DFT results

According to r²SCAN, MoPAs (010) (space group Cmc2₁, #36) (thickness t = 17.3 Å) (remark: doubtful: it includes the strain energy of another functional's geometry) has a surface energy γ of 1.1 J/m². According to r²SCAN, NaCl-type YAs (001) (thickness t = 17.5 Å) (remark: doubtful: it includes the strain energy of another functional's geometry) has a surface energy γ of 0.7 J/m².